Computed values

- PrMnO4 (I41/amd): r2SCAN meta-GGA average volume per atom 14.6 Å3/atom
- YWN2 (P63/mmc): r2SCAN meta-GGA average volume per atom 11.6 Å3/atom
- Hf15AuGe16 (Cm), no spin: r2SCAN meta-GGA average volume per atom 18.4 Å3/atom
- Y8Sc7InO24 (P-1): r2SCAN0 average volume per atom 12.2 Å3/atom